(201)-oriented Mg4MnO5 surface (space group #12), half a plane of O termination above Mg and O, from the bulk band edges | r²SCAN+U | electron affinity χ 0.87 eV